| Formula | Method | Magnetic moment per atom [μB per atom] |
|---|---|---|
| Heusler Ni$_2$TaGa | r2SCAN meta-GGA | 0.00 |